First-principles data

Rb4Pd2SeS3 (Cm) by HSE06 => calculated band gap Eg 2.17 eV